{"compound": "CoAsTe", "space_group": "Pmn2₁, orthorhombic", "method": "r2SCAN+rVV10", "formation energy [eV per atom]": -0.2}